HSE06 + spin-orbit coupling gives p-type carriers in GaCuSr$_{2}$O$_{3}$S (P4/nmm) a maximum PF/τ at room temperature of 10 ×10¹⁰ W/(m K² s), a maximum PF/τ at 600 K of 17 ×10¹⁰ W/(m K² s) and a maximum PF/τ at 900 K of 23 ×10¹⁰ W/(m K² s). r2SCAN + spin-orbit coupling gives electrons in Li4SnS4 (Pnma) a maximum PF/τ at room temperature of 18 ×10¹⁰ W/(m K² s), a maximum PF/τ at 600 K of 27 ×10¹⁰ W/(m K² s) and a maximum PF/τ at 900 K of 32 ×10¹⁰ W/(m K² s). HSE06 + spin-orbit coupling predicts that p-type carriers in AlZnON (Pca2$_{1}$) has a maximum PF/τ at room temperature of 18 ×10¹⁰ W/(m K² s), a maximum PF/τ at 600 K of 36 ×10¹⁰ W/(m K² s) and a maximum PF/τ at 900 K of 49 ×10¹⁰ W/(m K² s). r2SCAN + spin-orbit coupling predicts that CB electrons in Ba$_{2}$S$_{3}$ (I4$_{1}$md) has a maximum PF/τ at room temperature of 46 ×10¹⁰ W/(m K² s), a maximum PF/τ at 600 K of 72 ×10¹⁰ W/(m K² s) and a maximum PF/τ at 900 K of 90 ×10¹⁰ W/(m K² s). r2SCAN + spin-orbit coupling predicts that p-type carriers in InBi$_{3}$O$_{7}$ (C222$_{1}$) (remark: The undoped crystal's own electrons and holes change the coefficient by 10 μV/K or more up to 10¹⁹ per cm³ at 300 K, up to 10²⁰ at 600 K and up to 10²¹ at 900 K, and the second set's often at heavier doping and lower temperature too. Those values, of which some even have their sign reversed, hang on the gap, and on giving electrons and holes the same relaxation time. r2SCAN usually makes a gap too narrow. HSE06 gives these bands a gap of 0.39 eV) has a maximum PF/τ at room temperature of 27 ×10¹⁰ W/(m K² s), a maximum PF/τ at 600 K of 32 ×10¹⁰ W/(m K² s) and a maximum PF/τ at 900 K of 22 ×10¹⁰ W/(m K² s). r2SCAN + spin-orbit coupling predicts that p-type carriers in Ga$_{2}$CuAsTe$_{2}$ (I-4m2) (remark: The undoped crystal's own electrons and holes change the coefficient by 10 μV/K or more up to 10¹⁹ per cm³ at 600 K and up to 10¹⁹ at 900 K, and the second set's often at heavier doping and lower temperature too. Those values, of which some even have their sign reversed, hang on the gap, and on giving electrons and holes the same relaxation time. r2SCAN usually makes a gap too narrow. HSE06 gives these bands a gap of 0.77 eV) has a peak relaxation-time-normalized power factor at room temperature with S at least 100 μV K⁻¹ in absolute value of 5.5 ×10¹⁰ W/(m K² s) and a peak relaxation-time-normalized power factor at 600 K with S at least 100 μV K⁻¹ in absolute value of 23 ×10¹⁰ W/(m K² s). r2SCAN + spin-orbit coupling predicts that p-type carriers in SnSb$_{2}$Te$_{4}$ (R-3m) (remark: The undoped crystal's own electrons and holes change the coefficient by 10 μV/K or more up to 10¹⁸ per cm³ at 300 K, up to 10¹⁹ at 600 K and up to 10²⁰ at 900 K, and the second set's often at heavier doping and lower temperature too. Those values hang on the gap, and on giving electrons and holes the same relaxation time. r2SCAN usually makes a gap too narrow. HSE06 gives these bands a gap of 0.12 eV) has a maximum PF/τ at room temperature of 27 ×10¹⁰ W/(m K² s), a maximum PF/τ at 600 K of 55 ×10¹⁰ W/(m K² s) and a maximum PF/τ at 900 K of 78 ×10¹⁰ W/(m K² s). r2SCAN + spin-orbit coupling gives CB electrons in GaBF$_{4}$ (Pnma) a maximum PF/τ at room temperature of 7.8 ×10¹⁰ W/(m K² s), a maximum PF/τ at 600 K of 24 ×10¹⁰ W/(m K² s) and a maximum PF/τ at 900 K of 39 ×10¹⁰ W/(m K² s).